Calculations on Y3Ni2AuIn3 (space group P31m) with r²SCAN+rVV10 yield a D(E) averaged from about 0.4 eV below to about 0.4 eV above E_F of 0.560 states/eV per atom.

Calculations on a neutral Ru-on-Pd antisite in intermetallic ZrRuPdGa (space group I-4m2) (cell size N_atoms = 32) with PBEsol yield a D(E) averaged from about 0.4 eV below to about 0.4 eV above E_F of 0.389 states/eV per atom.

With HSE06, we obtain for Hf substituting for Pt in Pt2B (space group P63/mmc) (6.25% Hf) a D(E) averaged from about 0.4 eV below to about 0.4 eV above E_F of 0.274 states/eV per atom.

With PBEsol, we obtain for an Au-for-Ni substitution in yttrium rhodium nickel silicide (YRh2NiSi2) (space group Imma) (substituted fraction x = 1/6) a D(E) averaged from about 0.4 eV below to about 0.4 eV above E_F of 0.425 states/eV per atom.